B2GP-PLYP-D3(BJ)//ωB97X-D3(BJ) run on gas-phase dissociative electron attachment e⁻ + Al(iPr) → Al⁻ + iPr (remark: not checked against measurements) finished: thermochemical threshold energy at 0 K = 2.21 eV